monoclinic Au2SbF8 [C2/m], 2D sheet, 2-layer-thick film / LDA / density of states within about 0.2 eV of the Fermi level 0.066 states/eV per atom
rhombohedral La8SbAs4S3 [R-3m] / PBEsol / formation energy -1.77 eV per atom